DFT-r2SCAN predicts that SrSbO3 (space group R-3) has a crystal density of 5.96 g/cm3 and a cohesive energy of 4.76 eV/atom. r2SCAN+rVV10 gives hexagonal InTe(10$\bar{1}$0) surface (space group P6$_3$/mmc) a surface energy σ of 0.5 J/m^2. DFT-r2SCAN predicts that rhombohedral AlCaSi$_4$ (space group R$\bar{3}$m) has an elastic shear modulus of 53 GPa and a Young's modulus of elasticity of 127 GPa. r2SCAN+D4 predicts that Li4Ag2Te3 (space group P-3m1) has a volume of 23 Å³/atom. r2SCAN+rVV10 gives orthorhombic FeSeS(011) surface (space group Pbca) (NM calculation) a surface energy σ of 1.4 J/m^2. DFT-HSE06 predicts that orthorhombic SnZrO$_4$ (space group Pmmm) has a volume of 12 Å³/atom. DFT-r2SCAN predicts that orthorhombic Ti$_5$Ge$_2$N$_8$ (space group Cmmm) has an elastic shear modulus of 169 GPa and a Young's modulus of elasticity of 416 GPa. r2SCAN+U gives monoclinic Mn$_5$Co$_2$O$_8$ (space group P2$_1$) a heat of formation of -1.6 eV/atom.